DFT results

Formula & Space group & System & Functional & Surface energy [J/m²] \\
\hline
Sr4Mg3Zn2 & C2/m & (110) surface, 17.0 Å film & r2SCAN+rVV10 & 0.75 \\